compound, space group, method, remark, energy of mixing from CoAl and CoFe in the Pm-3m structure [meV/atom]
FeAl2Co3, No. 164, GGA-PBEsol, doubtful: it includes the strain energy of another functional's geometry, 5.328
Co3AlFe2, P-3m1, LDA, doubtful: it includes the strain energy of another functional's geometry, -12.63